Calculated properties

According to r²SCAN, RhPuF6 (R-3) has a ΔE_f of -2.92 eV per atom.
According to r²SCAN+rVV10, Ag2WSe4 (I-42m) has a ΔE_f of -0.23 eV per atom.